First-principles data

PET-OMat-S (machine-learned potential) run on Ni2Co4Hf3Si6 (space group Fmmm, orthorhombic) finished: volume = 13.4 Å³ per atom
PBEsol run on ordered SnS0.2Se0.8 (space group R-3m, rhombohedral) finished: volume = 25.8 Å³ per atom
MACE-MPA-0 (machine-learned potential) run on ordered Ge0.5Si0.5C (space group R3m, rhombohedral) finished: volume = 11.9 Å³ per atom
PET-OMat-S (machine-learned potential) run on MoRe2O9 (space group P4/mmm, tetragonal), (110) biaxial strain, ε = +3% finished: volume = 14.2 Å³ per atom